First-principles data

Formula; Symmetry; Theory; Average volume per atom [Å^3/atom]
LiBaLaIrO6; F-43m, No. 216; r²SCAN; 12.4
HoCdMnScO6; Pm; r2SCAN+U; 11.2
Sr2ZrSe4; Cmmm, No. 65; r²SCAN; 32.2
TaB6; P-3m1, No. 164; r²SCAN; 8.3